DFT results

## Co4NbW [P-3m1], neutral interstitial oxygen atom, 36-atom cell
r2SCAN meta-GGA results
maximum displacement of a host atom from its unrelaxed position: 0.334 Å

## monoclinic C5V6 [C2/m], neutral interstitial nitrogen atom, 33-atom cell
r2SCAN meta-GGA results
maximum displacement of a host atom from its unrelaxed position: 0.101 Å